DFT results

| crystal | space group | system | functional | result | measured |
|---|---|---|---|---|---|
| ilmenite-type LiO3Ta | - | - | PBE0@PBE | calculated smallest direct gap 6.979 eV | LiO3Ta (R3c): smallest direct gap = 4.9 eV (298 K) |
| SnGeO4 | Pmn21 | +1% biaxial strain in the (010) plane | DFT-PBE | volume 11 Å³ per atom | - |